Computed values

orthorhombic Ca1 Mo1 O3 (#57) by vdW-DF3-opt2 -> net moment 0.00 μB/atom
orthorhombic Ga1 Pt1 Si2 (#63) by DFT-r2SCAN -> net moment 0.00 μB/atom
rhombohedral Cr2 O1 Se4 Si1 (#160) by r2SCAN+rVV10 (remark: the magnetic order is undecided) -> net moment 0.75 μB/atom
ZrTiO3 (Pca21) by r2SCAN+U -> net moment 0.00 μB/atom
Sc5C2 (P-3m1) by DFT-r2SCAN (remark: the magnetic order is undecided) -> net moment 0.14 μB/atom
InTiWN2 (P4mm) by DFT-r2SCAN -> net moment 0.00 μB/atom
K2NaScO3 (Cmme) by DFT-r2SCAN -> net moment 0.00 μB/atom
tetragonal Ge1 Mn1 Sr1 (#129) by DFT-r2SCAN -> net moment 0.00 μB/atom
Ag2Zn2O3(O2) (C2) by r2SCAN+rVV10 -> net moment 0.00 μB/atom
tetragonal Li7 Sb1 Se2 (#139) by DFT-r2SCAN -> net moment 0.00 μB/atom
orthorhombic Os1 Rh1 S5 Y1 (#29) by r2SCAN+rVV10 -> net moment 0.00 μB/atom
CoO(OH) (R3m) by r2SCAN+rVV10 -> net moment 0.00 μB/atom
Gd2Zn2O5 (P2/m) by DFT-r2SCAN (remark: the magnetic order is undecided) -> net moment 0.52 μB/atom
cubic Y2O3 (Ia-3) by DFT-r2SCAN -> net moment 0.00 μB/atom
triclinic Al2 S6 Ta1 Zn1 (#1) by r2SCAN+rVV10 -> net moment 0.00 μB/atom
monoclinic Al1 F7 Pb1 (#13) by DFT-r2SCAN -> net moment 0.00 μB/atom
hexagonal Fe1 Ga1 O6 Rh2 (#187) by r2SCAN+U -> net moment 0.00 μB/atom
tetragonal Ge1 La2 (#139) by DFT-r2SCAN -> net moment 0.15 μB/atom
SeO2 (Ama2) by r2SCAN+rVV10 -> net moment 0.00 μB/atom
ThFe2B2 (Fddd) by DFT-r2SCAN (remark: the magnetic order is undecided) -> net moment 0.00 μB/atom
monoclinic Ge1 O5 W1 (#4) by r2SCAN+rVV10 -> net moment 0.00 μB/atom
monoclinic Bi1 O7 Os1 W1 (#4) by DFT-HSE06 (remark: the magnetic order is undecided) -> net moment 0.00 μB/atom
orthorhombic Ca1 Hf1 O1 (#59) by DFT-r2SCAN (remark: the magnetic order is undecided) -> net moment 0.01 μB/atom
GdIn2O4 (P21/m) by DFT-r2SCAN (remark: the magnetic order is undecided) -> net moment 0.20 μB/atom
Tl2MoO6 (P63/mcm) by DFT-r2SCAN -> net moment 0.00 μB/atom
Y2Cr2S5 (Pbca) by r2SCAN+rVV10 -> net moment 0.00 μB/atom
monoclinic Ge1 Mo2 O7 (#4) by r2SCAN+rVV10 (remark: the magnetic order is undecided) -> net moment 0.00 μB/atom
rhombohedral Fe5 Pt12 Sr2 (#166) by DFT-r2SCAN -> net moment 1.03 μB/atom
orthorhombic Co1 Sb2 Ti1 Zn1 (#31) by r2SCAN+rVV10 -> net moment 0.00 μB/atom
monoclinic As4 Cr1 V3 Zr4 (#6) by DFT-r2SCAN -> net moment 0.08 μB/atom
trigonal Ag2 O5 Sb1 Sc1 (#143) by r2SCAN+rVV10 -> net moment 0.00 μB/atom
triclinic Fe2 O4 Pb1 (#1) by HSEsol -> net moment 0.00 μB/atom